DFT results

With DFT (r2SCAN), we obtain for the complex formed by a N-on-As substitution and an O-on-As substitution in zinc-blende AsGa in No. 216 (remark: the host may rearrange around N_As–O_As(-1)) a metastable transition level above valence band (0/-1) of 0.65 eV.

With hybrid DFT (HSE06), we obtain for the complex formed by a Ge-on-Al substitution and a Ge-on-Al substitution in wurtzite AlN in No. 186 a metastable transition level above valence band (+2/+1) of 4.58 eV, a metastable transition level below conduction band (+2/+1) of 1.02 eV, a metastable transition level above valence band (+1/0) of 3.68 eV, a metastable transition level below conduction band (+1/0) of 1.92 eV, a metastable transition level above valence band (0/-1) of 5.40 eV and a metastable transition level below conduction band (0/-1) of 0.20 eV.